Ni-Cu-Al compound Ni5CuAl4 (space group P4/mmm)
functional: GGA-PBEsol
average volume per atom: 11.5 A^3/atom